First-principles data

* CaScAl3O7 (space group P21): HSE06 calculated bandgap 5.90 eV
* CsMg6Ti11Cd3ZnB30 (space group P31m): r²SCAN volume per atom 12.1 Å³/atom